Simulation summary

formula	case	method	remark	result
adsorbed CH2CC on the Si termination of C49-TiSi2(021) (indexed with a < c < b)	-	rev-vdW-DF2	-	net Bader charge on the adsorbate -1.62 e; work function change on adsorption (one adsorbate per 1.36 nm²) -0.33 eV; highest harmonic wavenumber of the adsorbate 2980 cm-1
polar orthorhombic (Pca21) Hf0.25Zr0.75O2 with uncompensated vacancies on 3.12% of the O sites	stress-free, one quasi-random Zr24Hf8O62 cell	r²SCAN	not checked against measurements	Hill bulk modulus 202 GPa; Hill shear modulus 106 GPa
amorphous InGaZnO_x (In/Ga/Zn molar ratio 1/1/2)	O atom (bonded to 1 Ga and 3 Zn; to 1 Ga and 2 Zn without the defect; 2.58 Å from the defect) at an O vacancy holding two H (charge 0; as two H on metals; the missing O was bonded to 1 In, 1 Ga and 2 Zn; nearest metals In at 1.9 Å, Zn at 2.4 Å, Zn at 2.4 Å, Ga at 2.7 Å and Zn at 3.4 Å)	r²SCAN	such values missed their lab check; a learned potential made the glass; includes a lasting rearrangement of the glass	quadrupole coupling C_Q of ¹⁷O 2.26 MHz; field-gradient asymmetry η 0.41
amorphous InGaZnO_x (In/Ga/Zn molar ratio 5/1/6)	In atom (bonded to 5 O at 2.04 to 2.20 Å), pristine, quenched model 4	LAK on r2SCAN geometries	such values missed their lab check, which had only other elements; a learned potential made the glass	quadrupole coupling C_Q of ¹¹⁵In -142 MHz